Computed values

With PET-OMat-S (machine-learned potential), we obtain for Pt-site Sn (SnPt) in PtS [P4_2/mmc] (substituted fraction x = 1/16) a substitutional energy of 0.27 eV.